Simulation summary

formula & method & work of separation W$_{sep}$ [J m⁻²] & shortest interatomic distance across the interface [angstrom] & interface dipole [eV] \\
\hline
CdP$_2$ (100)/As$_2$Te$_3$ (001) & r2SCAN+rVV10 & 0.50 & 2.42 & -0.34 \\